We ran LAK + defect scattering theory on a Pt-for-Cu substitution (Pt_Cu) in tetragonal CuAl2 [#140] (remark: not checked against measurements) and found that its Tr(Δρ0)/(3c) (c → 0) is 2.31 μΩ cm per at.%.

We ran r²SCAN with semicore states on an In atom (bonded to 5 O at 2.04 to 2.25 Å) (the higher in coupling of 2 such) in In-Ga-O in the amorphous phase (In:Ga at. ratio 3:1) (defect-free, melt-quenched sample 1) (remark: such values missed their lab check, which had only other elements; a learned potential made the glass) and found that its ¹¹⁵In quadrupolar coupling constant C_Q is 257 MHz.

We ran ωB97M-V//ωB97X-D3(BJ) on neutral loss of NH2 on electron ionization of gaseous Ga(NH2)2 (products: Ga(NH2)⁺ + NH2 + 2 e⁻) (remark: not checked against measurements) and found that its reaction threshold energy from thermochemistry at 0 K is 10.06 eV.

When Ga-doped wurtzite Al0.75Sc0.25N with Ga on 16.7% of cation sites ((0001) film, -1% biaxial strain, one Al28Sc12Ga8N48 SQS) is calculated with HSE06 on r²SCAN+rVV10 geometries (remark: this method missed its lab check), the computed bandgap (counting any defect levels) is 4.90 eV.

We ran r²SCAN+rVV10 on NH3 adsorbed on Si(111), with one F on each top Si atom (coverage 0.87 per nm², intact) (remark: not checked against measurements; an idealized termination) and found that its energy of adsorption, negative when adsorption is favorable is -0.42 eV.

We ran HSE06 on r²SCAN geometries on an O atom (bonded to 2 In and 2 Zn; 3.30 Å from the defect) at an O vacancy (charge 0; the missing O was bonded to 1 In, 1 Ga and 2 Zn; nearest metals In at 1.4 Å, Zn at 1.8 Å, Zn at 2.6 Å, Ga at 3.0 Å and Ga at 3.6 Å) in non-crystalline In–Ga–Zn oxide with [In]:[Ga]:[Zn] = 3:1:2 (remark: such values missed their lab check; a learned potential made the glass) and found that its ¹⁷O QCC (C_Q) is -1.99 MHz.

We ran r²SCAN ΔSCF on an O atom (neighbours Ga at 1.82 Å (which has 4 O), In at 2.11 Å (6 O), In at 2.14 Å (6 O); 3.88 Å from the defect) at an O vacancy (charge 0; the missing O was bonded to 1 In and 2 Ga; nearest metals Ga at 1.6 Å, Ga at 1.8 Å, In at 2.2 Å, Ga at 3.2 Å and Ga at 3.5 Å) in In-Ga-O in the amorphous phase (In:Ga at. ratio 1:2) (remark: not checked against measurements; a learned potential made the glass) and found that its core-electron binding energy shift ΔCEBE of O 1s from the O mean in the defect-free film is -0.22 eV.

We ran r²SCAN+rVV10 on one Ar atom in amorphous SiBCN with 8% H (modelled as Si28B24N54C8H10) (at one cell's bottleneck, in a ring of 4 Si, 3 B and 7 N atoms, centred 1.73 Å from the nearest atom of the undisturbed glass, closest contact Ar to H 2.07 Å, at the transition state) (remark: the glass is a bond-switching model) and found that its atoms-in-molecules (AIM) charge on argon is -0.05 e, its greatest distance moved by any atom of the glass is 0.61 Å and its glass strain energy is 1.25 eV.

When the reaction Co(EtCp)2* → Co(cyclo[C(CHCH3)CHCHCHCH])(EtCp)* + H* on Co(0001) is calculated with harmonic transition-state theory on r²SCAN+rVV10//rev-vdW-DF2 (remark: the same calculation in rev-vdW-DF2 missed its lab check on barriers; its magnetic state may differ from rev-vdW-DF2's), the log10 of the reverse reaction rate per site in s⁻¹ at unit coverages and 300 °C is -2.3.

When rocksalt HfN [#225] (r²SCAN geometry) is calculated with r2SCAN, the ρ₀ × λ, isotropic constant electron mean free path is 6.58 ×10⁻¹⁶ Ω m².

When the ionization of aqueous H4P2O7 to H3P2O7⁻ and H⁺ (ligand, in any protonation state: pyrophosphate) is calculated with ωB97M-V/SMD//B3LYP-D4 with 12 explicit outer waters (remark: the method's mean absolute error on like measurements is 1.1 log units; a species often fell apart among outer waters), the acidity constant pK_a at 25 °C is -2.4 and the ΔG° of reaction at 25 °C is -13.6 kJ/mol.

When a Zn atom (bonded to 5 O; 2.60 Å from the defect) at interstitial H (charge +1; as a hydroxyl; nearest metals Ga at 2.3 Å, Ga at 2.4 Å, Zn at 2.6 Å, Zn at 2.6 Å and Ga at 2.9 Å) in amorphous InGaZnO4 (a-InGaZnO4) is calculated with r2SCAN (remark: not checked against measurements; a learned potential made the glass; without the cell's charged background, about 0.2 eV higher per unit of positive charge; with the core hole its sign may differ), the initial-state chemical shift of the Zn 1s binding energy from its mean in the defect-free film is 0.15 eV and the initial-state Zn 1s core-level binding energy shift relative to the same atom in the defect-free structure is 0.07 eV.

When gaseous SiH3(OtBu) is calculated with PBE0-D3(BJ), the permanent electric dipole moment is 1.45 D, the highest occupied molecular orbital eigenvalue, ε_HOMO is -7.96 eV, the computed E_LUMO − E_HOMO is 7.73 eV, the zero-point energy (ZPE) is 397.0 kJ/mol, the entropy at 298 K and standard pressure is 377 J/(mol K) and the strongest IR band position (harmonic) is 978 cm-1.

We ran ωB97M-V//ωB97X-D3(BJ) on gaseous Ir(CO)(PF3) (name: carbonyl(trifluorophosphine)iridium) and found that its ΔE_relax (cation, neutral geometry → cation geometry) is -0.60 eV and its energy change of the anion on relaxation from the neutral geometry is -0.86 eV.

We ran a collision-limit estimate on PBE0-D3(BJ) on the gas-phase reaction [MoCl4]2 → 2 MoCl4 (remark: not checked against measurements; a ground state's spin is unsure; at the collision or kT/h limit) and found that its log10(k∞,max/s⁻¹) at 300 °C is 13.1.

We ran ωB97M-V//ωB97X-D3(BJ) on the gas-phase dissociative ionization e⁻ + SnH3(CF3) → SnH2(CF3)⁺ + H + 2 e⁻ (remark: not checked against measurements) and found that its reaction threshold energy from thermochemistry at 0 K is 11.22 eV.

When a pair made of a F-for-O substitution and a C-for-O substitution (F_O–C_O) in monoclinic HfO2 (charge 0, spin 1/2, on the O site with 4 Hf at a mean 2.20 Å and the O site with 3 Hf at a mean 2.08 Å, about C1 symmetry, nucleus: Hf with 5 O at 2.07 to 2.17 Å, 1 F at 2.21 Å and 1 C at 2.23 Å, 2.23 Å from the atom with the most spin) is calculated with r²SCAN on HSE06 geometries (remark: this charge is never the stable one; the isotropic part lacks core polarization), the isotropic hyperfine coupling constant of ¹⁷⁷Hf is 88.0 MHz and the axial hyperfine constant b of hafnium-177 with A∥ = a + 2b is 12.0 MHz.

We ran r²SCAN+rVV10 on the etch step (*O)2SiF2 + PF5(g) → (*O)SiF3 + *OPF4 (PF5 breaking the Si-O back bond) on SiO2(0001) (α-quartz, 9.7 geminal SiOH/nm²) (in-plane cell area of 1.44 nm²) and found that its length of the newly formed Si–F bond in the product is 1.56 Å and its length of the newly formed O–P bond in the product is 1.59 Å.

We ran HSE06 on r²SCAN geometries on an O atom (bonded to 1 In, 1 Ga and 2 Zn; 3.81 Å from the defect) at an O vacancy (charge +2; the missing O was bonded to 1 In and 3 Zn; nearest metals In at 2.1 Å, Zn at 2.3 Å, Zn at 2.5 Å, Zn at 2.8 Å and Ga at 3.4 Å) in non-crystalline In–Ga–Zn oxide with [In]:[Ga]:[Zn] = 1:1:2 (remark: such values missed their lab check; a learned potential made the glass) and found that its ¹⁷O QCC (C_Q) is -2.44 MHz.

We ran rev-vdW-DF2 on r²SCAN+rVV10 geometries on the reaction Si-N + CH3OH → Si-OCH3 + H-N of one molecule with one Si-N bond in hydrogenated amorphous silicon carbonitride (SiCN:H) with 39% H (modelled as Si36N22C28H54) (at one 1.77 Å bond picked as typical, with the attacked Si bonded to 1 N and 3 C, and the leaving N to 3 Si at angles of 113° and 119° to the bond) (remark: barely checked against measurements; the glass is a bond-switching model; probably about 0.2 eV too low, to judge by coupled cluster on molecules) and found that its TS energy (relative to the isolated molecule and bare glass) is 1.53 eV and its energy barrier relative to the most stable pre-reaction complex at the bond is 1.85 eV.

When an added Ga atom in a-Si3N4 (averaged over the lowest-energy site in each cell) is calculated with r²SCAN+rVV10 on r²SCAN geometries (remark: not checked against measurements; a learned potential made the glass; the guest binds to a flaw of the glass in some cells; charge or spin leaves the guest in some cells), the transition level ε(1+/0) measured from the VBM is 2.22 eV.

When the reaction H(g) + Br* → HBr(g) (abstraction by a radical) at a surface Ge atom on Ge(111)-Br surface (surface supercell of 1.25 nm²) is calculated with HSE06-D3(BJ)//r²SCAN+rVV10 with a ωB97M-V cluster correction (remark: r2SCAN+rVV10 missed its lab check on barriers; no saddle was found), the maximum uphill energy along the full pathway through desorption, from any state to any later one is 0.38 eV.

We ran r²SCAN-D4/SMD//B3LYP-D4 on the aqueous wet-etch step in which HF breaks the Ge-H bond of GeH(GeH3)2-H (a cluster model for germanium) (reactants plus 6 explicit H2O, etchant conc. 1 M, direct non-adduct route) (remark: this method missed its lab check) and found that its ΔG(separated reactants → reactant complex) at 25 °C is 29.3 kJ/mol, its relative Gibbs free energy of the TS for Ge–F formation, Ge–H cleavage and H transfer at 25 °C (separated reactants = 0) is 122.9 kJ/mol and its Gibbs free energy of the product complex relative to the separated reactants at 25 °C is 28.0 kJ/mol.

We ran r²SCAN+rVV10 on the reaction NH2* + BuPO3H2 → O2P(OH)Bu* + NH3 (BuPO3H2 = butylphosphonic acid) on AlN(0001) with a mixed 3:1 NH2:NH3 termination, one group on every top Al atom (supercell area of 1.00 nm²) (remark: this method missed its lab check on barriers; a higher saddle may lie on the way; the polar slab has an unscreened field) and found that its ETS − EIS, with the adsorbed state as initial state (IS) is 2.91 eV and its apparent barrier (transition state vs. separated reactants) is 1.83 eV.

When the reaction [C5H6O2]H* + HfCpCl3 → [C5H6O2]Hf(C5H5)Cl2* + HCl (HfCpCl3 = trichloro(cyclopentadienyl)hafnium) at a full inhibitor layer of acetylacetone (enol) (bound by Hacac → C5H7O2* + ½ H2; 2.5 per nm²) on clean Ru(0001) surface (at a gas pressure of 10 Pa, in a 1.57 nm² simulation cell) is calculated with transition-state theory on rev-vdW-DF2//r²SCAN+rVV10 (remark: not checked against measurements; from a constrained structure, not a true saddle; the products lie above the transition state; with estimated vibrations), the log10 of the net rate per site in s⁻¹ at 150 °C, for this reaction in the absence of competing ones is -3.7, the log10 of the net rate per site in s⁻¹ at 250 °C, for this reaction in the absence of competing ones is -2.9 and the log10 of the net rate per site in s⁻¹ at 350 °C, for this reaction in the absence of competing ones is -2.3.

When the reaction MoI4* + SiH3* → MoI3* + SiH3I* on Si-terminated hexagonal MoSi2(10-11) is calculated with rev-vdW-DF2 (remark: this method missed its lab check; the surface itself rearranges; close to its periodic image, so may depend on the cell's size; only an estimate, as no saddle converged; further bonds break past the saddle), the Ea relative to separately adsorbed reactants is 1.34 eV.

We ran transition-state theory on rev-vdW-DF2//r²SCAN+rVV10 on the reaction H* + H* → H2(g) (recombinative desorption) at two neighbouring top atoms (Ga-H and Ga-H) on H-covered GaN(0001), strained by +1.5% in its plane (H on three top atoms in four, 1.08 nm² cell) (remark: r2SCAN+rVV10 missed its lab check on barriers) and found that its log10 of the rate coefficient for crossing the barrier, in s⁻¹, at 700 °C is 2.8, its log10 of the rate coefficient for crossing the barrier, in s⁻¹, at 900 °C is 4.9 and its log10 of the rate coefficient for crossing the barrier, in s⁻¹, at 1100 °C is 6.4.

When an isolated neutral Sr–Re atom pair (pair potential normalized to the Coulomb repulsion of the bare nuclei, lowest electronic state obtained) is calculated with scalar-relativistic r²SCAN (remark: not checked against measurements; lacks spin-orbit coupling, which matters here), the V(r)/[Z₁Z₂e²/(4πε₀r)] at a separation of 1.8 Å is 0.000238, the V(r)/[Z₁Z₂e²/(4πε₀r)] at a separation of 2 Å is 7.66e-05, the V(r)/[Z₁Z₂e²/(4πε₀r)] at a separation of 2.2 Å is 4.31e-06, the V(r)/[Z₁Z₂e²/(4πε₀r)] at a separation of 2.4 Å is -2.91e-05 and the V(r)/[Z₁Z₂e²/(4πε₀r)] at a separation of 2.6 Å is -3.86e-05.

We ran transition-state theory on r²SCAN-D4//ωB97M-V with Lindemann falloff on the gas-phase reaction Al(Me-amd)(CH3)2 → AlH(CH3)2 + CH3NC(CH3)NCH2 (Me-amd: N,N'-dimethylacetamidinate) (remark: the same calculation in ωB97M-V missed its lab check on main-group rates; the saddle lies below the separated products; a bond opens before this saddle, over an unknown barrier) and found that its lg(k_upper / s⁻¹) at 300 °C, 100 Pa of N2 is -10.1.

We ran HISS on a Ca-for-Al substitution (Ca_Al) in α-Al2O3 (spin state with total moment 2 μB for defect charge +1 and 1 μB for defect charge 0) (remark: this method missed its lab check) and found that its transition level ε(1+/0) measured from the VBM is 1.05 eV and its transition level ε(1+/0) measured down from the CBM is 8.39 eV.

When a C-for-N substitution (C_N) in orthorhombic Si2ON2 [#36] is calculated with r²SCAN with HSE06 band edges (remark: such peaks were too low in GaN; this method missed its lab check on levels), the Eem (radiative e⁻ capture, initial charge 0) is 2.86 eV.

We ran HSE06-D3(BJ)//r²SCAN+rVV10 with a ωB97M-V cluster correction on the reaction GeH4(g) → GeH3* + H* (dissociative adsorption) at two bonded surface atoms (bare Ge and bare Ge) on Si(110) with H termination away from the reaction site (surface supercell of 1.25 nm²) (remark: r2SCAN+rVV10 missed its lab check on barriers) and found that its surface reaction barrier from the adsorbed reactant, E_act is 0.92 eV, its apparent activation energy (TS relative to the separated reactants) is 0.52 eV, its reverse activation energy is 2.49 eV and its overall activation energy, largest rise from any state to a later one is 0.92 eV.